Simulation summary

Within r2SCAN+rVV10, Co_n (n = 4) on an α-cristobalite SiO2(101) slab with 4.9 surface Si-H bonds per nm² (lowest-energy isomer identified, without surface reaction) (remark: this method missed its lab check; rests on an intact structure that is metastable against reacting with the surface; the reference is hcp Co, though this method puts fcc lower) is found to have an energy per atom relative to the bulk metal of 2.51 eV.